DFT results

At the LDA level, a 2D sheet of MoNbSe$_3$Te (space group Pmn2$_1$) (2 layers) (remark: doubtful) shows a workfunction of 5.70 eV.